Calculated properties

r2SCAN meta-GGA predicts that cubic titanium ruthenium boride (Ti2Ru6B) (Fm-3m) has an E_form of -0.33 eV/atom.